r²SCAN+rVV10 run on ScAuSe2 (R-3m) finished: volume = 25.6 A^3/atom
RPBE run on (0001) Ta2HfN2Se2 surface (P-3m1), slab: large finished: RPBE adsorption energy of O = 3.24 eV
r2SCAN run on (111) Ga3Ta2Ge surface (Amm2) finished: surface formation energy = 1.75 J m⁻²
r²SCAN+rVV10 run on Cs3Sc8Zr4O8N8 (P321), (0001) surface finished: workfunction = 2.20 eV
r2SCAN run on (110) CrWTa5C5 surface (P4/nmm) finished: workfunction = 3.99 eV
r2SCAN run on Sn2Ti3C2 (R-3m) finished: ΔHf = -0.66 eV per atom
r²SCAN+rVV10 run on YSc7C6 (R3) finished: net magnetization = 0.00 μB per atom
HSE06 run on Cd5Hg5Te2Se2S6 (I-4) finished: calculated electronic band gap = 0.89 eV
r2SCAN run on Ta4Ir4Sr7NaO24 (P1) (remark: the magnetic order is undecided) finished: maximum atomic magnetic moment μ_max = 0.12 μB, μ0M = 0.02 T, absolute value of the spin polarization at EF = 65 %, energy change from FM to the most stable non-FM ordering = 3 meV per magnetic atom
r2SCAN run on Sc4InN5 (I4/m), neutral N vacancy, N-rich finished: E_f = 2.56 eV
r2SCAN run on PdSi9 (P-3m1) finished: crystal density = 3.08 g/cm³, formation energy with respect to competing phases = 51 meV atom⁻¹, cohesion energy = 4.66 eV per atom, D(EF) = 0.07 per eV per atom
r2SCAN run on (011) In3DyO6 surface (I212121) finished: surface formation energy = 1.29 J m⁻²